Computed values

r2SCAN+rVV10 run on amorphous Al2O3 with 7.2 OH per nm², C atom (bonded to H and 2 C; C-C 1.41 Å; one of 3 alike) of adsorbed MgCp2 (with a ligand detached from its metal), coverage 0.90 per nm² (remark: one small patch, and a learned potential made the glass; the surface is metastable, as it has a lower form; partly dissociated, with a bond stretched by over 18%; a bond of the surface opens) finished: C–H bond length = 1.08 Å, Δz above the uppermost heavy atom of the adsorbate-free surface = 0.8 Å
r2SCAN+rVV10 run on β-Si3N4(0001) with 6.0 NH2 and 6.0 NH per nm², C atom (bonded to 3 H and O; one of 4 alike) of intact adsorbed Ti(OMe)4, coverage 0.67 per nm² finished: C–H bond length = 1.10 Å, C–O bond length = 1.40 Å, Δz above the uppermost heavy atom of the adsorbate-free surface = 3.5 Å